DFT results

| Crystal | Space group | System | Theory | Remark | Result |
|---|---|---|---|---|---|
| intermetallic HfIrAgSn | I-4m2, no. 119 | - | PET-OMAD-S (machine-learned potential) | doubtful: it relaxed to a cell whose proportions differ from the given one's by over 8% | elastic stiffness coefficient c44 66.26 GPa; Poisson's ratio (Voigt–Reuss–Hill average) 0.430; longitudinal wave speed c_L in a polycrystal 3.731 km/s; transverse elastic wave velocity in the polycrystal 1.303 km/s; elastic-constant Debye temperature T_D 169.5 K |
| B6P2AsSb3 | P3m1 | - | DFT-PBEsol | - | cell volume per atom 15 Å³/atom |
| LiHgBiF6 (lithium mercury bismuth fluoride) | P3, no. 143 | [0001] axis strained uniaxially by -0.5% | DFT-PBEsol | without LO-TO splitting | highest Γ-point phonon frequency 405 1/cm |
| half-Heusler NbRuSb | - | under biaxial strain of -3.6% in the (001) plane | HSEsol | - | calculated band gap E_g 0.8 eV |
| AlSiSe | R-3m, no. 166 | - | rev-vdW-DF2 | - | volumetric mass density 3.133 g/cm^3; average nearest-neighbour interatomic distance 2.421 angstrom; a-axis length 3.821 angstrom; lattice constant c 33.72 angstrom; average distance from the Se site to its 3 nearest neighbors 2.475 angstrom |
| KLaO2 (potassium lanthanum oxide) | P63/mmc, no. 194 | - | optPBE-vdW | - | calculated band gap E_g 3.8 eV |
| Pd2CuIn | P4/mmm | - | DFT-r2SCAN | - | bulk resistivity × MFP, basal plane 21.78 10⁻¹⁶ Ω m²; out-of-plane (c-axis) ρλ product 12.00 10⁻¹⁶ Ω m² |
| CsRbTe2 (cesium rubidium telluride) | Pmc21, no. 26 | - | DFT-PBEsol | without LO-TO splitting | highest Γ-point phonon frequency 159 1/cm |
| Ta2Rh3Au | Pm | - | DFT-HSE06 | - | DOS near E_F (about ±0.4 eV) 0.436 states/eV per atom; mixing enthalpy with respect to Cmcm TaRh2 and Cmcm TaAu2 -14.04 meV/atom |
| AgTlSnClF5 | P1, no. 1 | - | DFT-r2SCAN | - | cell volume per atom 20 Å³/atom |
| AgIn5S8 | P-42m | - | DFT-r2SCAN | - | cell volume per atom 26 Å³/atom |
| intermetallic LaAuCuGa | R3m, no. 160 | - | vdW-DF-cx | - | ΔE_f -0.5 eV per atom |